Calculated properties

With r2SCAN meta-GGA, we obtain for CsF4I2Tl (R-3m, rhombohedral) a volume of 25.0 Å³/atom.
Calculations on NaO6SbSr3 (R-3c, rhombohedral) with r2SCAN meta-GGA yield a static dielectric constant of 11.9.
With rev-vdW-DF2, we obtain for BrCl5Lu2O (Cm, monoclinic) (non-spin-polarized) a volume of 26.8 Å³/atom.
With PBEsol with the coupling to phonons, we obtain for Cu2LiP2Y (P-3m1, trigonal) a Sommerfeld coefficient γ of 1.23 mJ/(mol K²).
Calculations on H5HfLiMg (P3m1, trigonal) with DFT (PBEsol) yield a phonon-limited resistivity at 300 K of 19.8 μΩ cm.
With r2SCAN+rVV10, we obtain for BBeNaO3 (P6_3/m, hexagonal) a net magnetic moment of 0.00 μB/atom.
Calculations on Bi3TeBr7 (R3m) with HSE06+D3 yield a calculated least direct gap of 2.77 eV, a density of 5.83 g/cm³ and an energy above competing phases of 19 meV/atom.
Calculations on CaRuSi (P4/nmm) with r2SCAN+rVV10 yield a net magnetic moment of 0.00 μB/atom.
With HSE06 hybrid DFT, we obtain for CGaMgN3 (P3m1, trigonal) a calculated least direct gap of 3.81 eV.
With r2SCAN meta-GGA, we obtain for LiCaAg (Pnma) a net magnetic moment of 0.00 μB/atom.
With r2SCAN meta-GGA, we obtain for Ca2Hg2Mg7 (Ibam, orthorhombic) a volume of 24.7 Å³/atom.
With r2SCAN, for the best-conducting or the mean polarisation, we obtain for HfO35Ta15 (P1, triclinic) (wavelength: 633, thickness: 10) an energy of the lowest plasmon for the best-conducting or the mean polarisation of 2.15 eV.